Simulation summary

An inhibitor layer of acetic acid (bound by AcOH + OH* → C2H3O2* + H2O) on OH-terminated wz-CoO(0001), 5.7 bridge-bonded OH per nm², a model for cobalt's native oxide (1.40 nm² surface unit cell, packing density 0.7 molecules/nm²) was studied in r2SCAN+rVV10, where its mean oxygen-cobalt bond length to the surface equals 1.98 Å, its mean net Bader charge of the largest adsorbed fragment per molecule equals -0.74 e and its dipole moment change per cell with respect to the uninhibited surface (positive end outward = positive) equals 0.07 e Å.